[DFT-r2SCAN] TlNbOBr4 (space group C2), two-dimensional structure, layer count 1: electron affinity = 5.5 eV